1. clean GaAs(001)-c(4×4)α, reaction CBr4(g) → CBr3* + Br* (dissociative adsorption; CBr3 goes to the As atom and Br to the Ga atom) at the two atoms of one dimer (bare Ga and bare As), the dimer is the middle one of its block, 1.28 nm² cell: r²SCAN+rVV10 C-As bond length of the newly formed bond in the product 2.01 Å, Br-Ga bond length of the newly formed bond in the product 2.30 Å